Calculated properties

chalcopyrite BeP<sub>2</sub>Si, bands: hse06, direction: fastest, kelvin: 600, field: 100, length: 50 by ensemble Monte Carlo (on r2SCAN's valleys corrected by HSE06) → MC-simulated electron mobility μ<sub>n</sub> along the applied field at T = 600 K 200 cm²/Vs